With ωB97M-V//ωB97X-D3(BJ), we obtain for the gas-phase ion-pair formation e⁻ + NEtMe2 → CH2NMe2⁺ + CH3⁻ + e⁻ (parent molecule: ethyldimethylamine) (remark: not checked against measurements) a 0 K thermochemical threshold energy of 8.86 eV.
Calculations on the gas-phase dissociative ionization e⁻ + Hf(EtCp)(NMe2)2 → Hf(NMe2)2⁺ + EtCp + 2 e⁻ with PBE0-D3(BJ)//ωB97X-D3(BJ) (remark: not checked against measurements) yield a 0 K thermochemical threshold energy of 9.84 eV.
With ωB97M-V//ωB97X-D3(BJ), we obtain for the gas-phase DEA pathway of GaCl(OH)2 with GaCl(OH)⁻ as the ionic fragment and OH as the neutral fragment (remark: not checked against measurements) a 0 K thermochemical threshold energy of 1.52 eV.
With PBE0-D3(BJ)//ωB97X-D3(BJ), we obtain for the gas-phase dissociative electron attachment e⁻ + Si(vinyl)Cl3 → SiCl3 + C2H3⁻ (remark: not checked against measurements) a 0 K thermochemical threshold energy of 3.61 eV.